With transition-state theory on rev-vdW-DF2//r2SCAN+rVV10, we obtain for the ligand transfer F* + Htfac → tfac* + HF (tfac = trifluoroacetylacetonate), which hands tfac to a top Si atom (originally bonded to 3 O and 1 F) on α-cristobalite SiO2(101) with 4.9 F per nm² (1.63 nm² cell) (remark: r2SCAN+rVV10 missed its lab check on barriers; the products lie above the transition state) a log10 of the rate in s⁻¹ at which a free site reacts over the barrier with the gas at 1 Torr, 150 °C of -10.9, a log10 of the rate in s⁻¹ at which a free site reacts over the barrier with the gas at 1 Torr, 250 °C of -9.0, a log10 of the rate in s⁻¹ at which a free site reacts over the barrier with the gas at 1 Torr, 350 °C of -7.6, a lg(k/s⁻¹) at 150 °C, reactant already adsorbed of -3.1, a lg(k/s⁻¹) at 250 °C, reactant already adsorbed of -0.3 and a lg(k/s⁻¹) at 350 °C, reactant already adsorbed of 1.6. With transition-state theory on HSE06-D3(BJ)//r2SCAN+rVV10, we obtain for the reaction Ge-H* + SiH2Cl2 → Ge-SiH2Cl* + HCl (ligand exchange on a hydrogen-ended surface) on H-passivated Ge(100)-(2×1), each dimer atom bonded to one H (surface supercell of 1.28 nm²) (remark: not checked against measurements) a decadic logarithm of the rate per available site in 1/s, from the gas phase over the barrier, at 1 Torr and 100 °C of -15.0, a decadic logarithm of the rate per available site in 1/s, from the gas phase over the barrier, at 1 Torr and 200 °C of -11.4, a decadic logarithm of the rate per available site in 1/s, from the gas phase over the barrier, at 1 Torr and 300 °C of -9.0, a decadic logarithm of the rate per available site in 1/s, from the gas phase over the barrier, at 1 Torr and 400 °C of -7.3, a common logarithm of the rate constant in s⁻¹ for the adsorbed reactant to cross the barrier at 100 °C of -9.2 and a common logarithm of the rate constant in s⁻¹ for the adsorbed reactant to cross the barrier at 200 °C of -4.5. With transition-state theory on rev-vdW-DF2//r2SCAN+rVV10, we obtain for the reaction O-H* + InMe3 → O-InMe2* + CH4 (first ligand exchange) on Si(111), with one OH on each top Si atom (simulation cell of area 1.15 nm²) (remark: r2SCAN+rVV10 missed its lab check on barriers) a decadic logarithm of the rate of passage over the barrier (s⁻¹ per empty site) starting from gas at 1 Torr and 100 °C of 1.4, a decadic logarithm of the rate of passage over the barrier (s⁻¹ per empty site) starting from gas at 1 Torr and 200 °C of 0.9, a decadic logarithm of the rate of passage over the barrier (s⁻¹ per empty site) starting from gas at 1 Torr and 300 °C of 0.6, a decadic logarithm of the rate of passage over the barrier (s⁻¹ per empty site) starting from gas at 1 Torr and 400 °C of 0.4, a lg(k/s⁻¹) for passage over the barrier from the adsorbed state at 100 °C of 5.9 and a lg(k/s⁻¹) for passage over the barrier from the adsorbed state at 200 °C of 7.3. Calculations on the reaction N-Zr(NH2)2(NMe2)* + NH3 → N-Zr(NH2)3* + HNMe2 (co-reactant's ligand exchange; following N-H* + Zr(NMe2)4 → N-Zr(NMe2)3* + HNMe2 and then N-Zr(NMe2)3* + NH3 → N-Zr(NH2)(NMe2)2* + HNMe2 and then N-Zr(NH2)(NMe2)2* + NH3 → N-Zr(NH2)2(NMe2)* + HNMe2; the grafted Zr is bonded to one N, one NH and one NH2 of the surface) on β-Si3N4(0001) functionalized with 6.0 NH2 and 6.0 NH per square nanometer (simulation cell of area 1.50 nm²) with transition-state theory on rev-vdW-DF2//r2SCAN+rVV10 (remark: r2SCAN+rVV10 missed its lab check on barriers; the products lie above the transition state) yield a decadic logarithm of the rate of passage over the barrier (s⁻¹ per empty site) starting from gas at 1 Torr and 100 °C of 0.3, a decadic logarithm of the rate of passage over the barrier (s⁻¹ per empty site) starting from gas at 1 Torr and 200 °C of 0.7, a decadic logarithm of the rate of passage over the barrier (s⁻¹ per empty site) starting from gas at 1 Torr and 300 °C of 0.9, a decadic logarithm of the rate of passage over the barrier (s⁻¹ per empty site) starting from gas at 1 Torr and 400 °C of 1.1, a lg(k/s⁻¹) for passage over the barrier from the adsorbed state at 100 °C of 3.0 and a lg(k/s⁻¹) for passage over the barrier from the adsorbed state at 200 °C of 5.0.